GaAsAl$_{4}$N$_{2}$P$_{4}$ in Cm by SCAN+rVV10 -> CBM effective mass 0.42 m₀
AgLi$_{2}$IrH$_{6}$ in P$\bar{3}$m1, +1% biaxial strain in the (0001) plane, other dimensions held by HSEsol -> calculated band gap E$_{g}$ 3.0 eV